Computed values

Crystal & Symmetry & System & Theory & Remark & Calculated band-gap energy [eV] \\
\hline
GaAl2Li3O6 & C2/m, No. 12 & - & GW (G₀W₀@PBE) & - & 5.07 \\
In2GaAs3 & P3m1 & (11-20) surface, 8.4 Å film & r2SCAN & - & 1.31 \\
Al2NAs & P-4m2, No. 115 & - & WC & - & 0.00 \\
CoLiF4 (010) & P21/c, No. 14 & slab thickness = 4.8 Å & PBE+U & not the ground state & 1.97 \\
SiGeO4 & Cmmm, No. 65 & - & HSE06+D3(BJ)-ATM & - & 5.11 \\
NbSeTe & P63mc, No. 186 & freestanding sheet, layer count 2 & PBE & - & 0.00 \\
Pd2TeSe2S & - & freestanding sheet & GLLB-SC & - & 1.71 \\
SnCuAg & - & (001)-oriented film, approximately 13 Å thick, with Sb on the outermost Sn sites & PBEsol & - & 0.00 \\